Zr (space group #194), H interstitial at a prismatic ⟨a⟩ edge dislocation, Burgers vector 1/3⟨11-20⟩, line along [0001], glide plane (1-100), one defect per 10.2 Å of line / DFT-PBEsol / nearest-neighbor distance of H in the bulk 2.00 Å / q_Löwdin(H), bulk -0.14 e